Calculated properties

InTaO<sub>4</sub> [Pnc2, #30] was studied in MACE-MPA-0 (machine-learned potential), where its energy relative to the ordered P2/c structure equals 34.56 meV per atom.
GaTaO<sub>4</sub> [Pnc2, #30] was studied in HSE, where its energy relative to the ordered P2/c structure equals 26.92 meV per atom.
ZnWO<sub>4</sub> [C2, #5] was studied in WC (remark: doubtful: it includes the strain energy of another functional's geometry), where its energy relative to the ordered P2/c structure equals 152.7 meV per atom.